According to r²SCAN, the (111) nanotwin three interplanar spacings thick in Si [#227] (both faces together) has a dilatation normal to the fault plane of 0.033 angstrom.
According to r²SCAN, the T2-type planar fault (I3) lying on (0001) in GaAs [#186] has a dilatation normal to the fault plane of -0.037 angstrom and an electron potential-energy step across the fault, towards the cation face of 0.001 eV.
At the r²SCAN level, the I3 (T2) stacking fault on (0001) in GaP [P63mc] shows a dilatation normal to the fault plane of -0.035 angstrom and an electron potential-energy step across the fault, towards the cation face of 0.006 eV.
At the r²SCAN level, the (111) nanotwin three interplanar spacings thick in Ge [#227] (both faces together) shows a dilatation normal to the fault plane of 0.022 angstrom.
According to r²SCAN, the four-layer ABAB-stacked (hexagonal) inclusion on (111) in Pt [#225] (both faces together) (remark: rough) has a dilatation normal to the fault plane of 0.19 angstrom.
According to r²SCAN, the antiphase boundary on (110) in CoAl [Pm-3m] (with a shift of 1/2[1-11], after sliding sideways from the ideal structure, under 3% compressive strain along the plane's normal, counting the work against that constant stress) (remark: rough) has a dilatation normal to the fault plane of 0.16 angstrom.
At the r²SCAN level, the complex stacking fault (combined antiphase boundary and intrinsic stacking fault) on (111) in Ni3Ga [#221] (with a shift of 1/6[11-2], after sliding sideways from the ideal structure) (remark: rough) shows a dilatation normal to the fault plane of 0.01 angstrom.
At the r²SCAN level, the CTB on (10-11) in Y [#194] (remark: rough) shows a dilatation normal to the fault plane of 0.00 angstrom.
At the r²SCAN level, the I1 stacking fault on (0001) in InAs [P63mc] shows a dilatation normal to the fault plane of -0.013 angstrom and an electron potential-energy step across the fault, towards the cation face of -0.013 eV.
At the r²SCAN level, the CTB on (111) in ZnTe [#216] (a rotation twin, with 2×10²⁰ free holes per cm³) shows a dilatation normal to the fault plane of 0.021 angstrom.
At the r²SCAN level, the intrinsic stacking fault on (111) in BN [F-43m] (under 3% compressive strain along the plane's normal, counting the work against that constant stress) shows a dilatation normal to the fault plane of 0.042 angstrom and an electron potential-energy step across the fault, towards the cation face of 0.091 eV.
At the r²SCAN level, the (111) coherent twin boundary with a cation twin plane in PbS [#225] shows a dilatation normal to the fault plane of 0.134 angstrom.
At the r²SCAN level, the (10-10) IDB* in AlN [#186] (under 2% tensile biaxial strain in the plane) shows a dilatation normal to the fault plane of 0.019 angstrom.
According to r²SCAN, the (111) coherent twin boundary with a cation twin plane in TiC [#225] (remark: rough) has a dilatation normal to the fault plane of -0.02 angstrom.
At the r²SCAN level, the deformation-type intrinsic stacking fault (I2) on (0001) in GaN [#186] (in a short supercell) shows a dilatation normal to the fault plane of 0.011 angstrom.
At the r²SCAN level, the I1-type BSF on (0001) in Re [#194] (under 2% compressive biaxial strain in the plane) (remark: rough) shows a dilatation normal to the fault plane of 0.00 angstrom.
At the r²SCAN level, the (110) antiphase boundary in IrAl [#221] (with a shift of 1/2[1-11], after sliding sideways from the ideal structure, under 2% compressive biaxial strain in the plane) (remark: rough) shows a dilatation normal to the fault plane of 0.18 angstrom.
At the r²SCAN level, the midpoint of the slip by 1/6[11-2] on (111) in Al [Fm-3m] (in a short supercell) (remark: rough) shows a dilatation normal to the fault plane of 0.12 angstrom.
According to r²SCAN, the CTB on (111) in Ru [#225] (under 2% tensile biaxial strain in the plane) (remark: rough) has a dilatation normal to the fault plane of -0.05 angstrom.
According to r²SCAN, the midpoint of the slip by 1/6[11-2] on (111) in a random fcc Al0.833Ag0.167 alloy (without segregation) (remark: rough) has a normal expansion of the fault of 0.07 angstrom.
At the r²SCAN level, the (111) generalized stacking fault at the midpoint of the 1/6[11-2] shear in an fcc Cu0.833Ga0.167 random solid solution (without segregation) (remark: rough) shows a normal expansion of the fault of 0.05 angstrom.
According to r²SCAN, the (110) antiphase boundary in InP [#216] (after sliding sideways from the ideal structure, under 3% compressive strain along the plane's normal, counting the work against that constant stress) has a dilatation normal to the fault plane of 0.003 angstrom.
According to r²SCAN, the CTB on (111) in AlSb [#216] (a rotation twin, under 3% compressive strain along the plane's normal, counting the work against that constant stress) has a dilatation normal to the fault plane of 0.022 angstrom and an electron potential-energy step across the fault, towards the cation face of 0.006 eV.